With r2SCAN+SOC, we obtain for the (101) surface of Hf5Ru4Zn in P4/mmm (12.6 Å film) a work function of 3.79 eV.
Calculations on a Sb atom occupying a Mg lattice site in MgCd<sub>3</sub>Zn<sub>2</sub>O<sub>6</sub> in Pm (1-in-4 replacement) with hybrid DFT (HSE06) yield a substitution energy of 3.90 eV.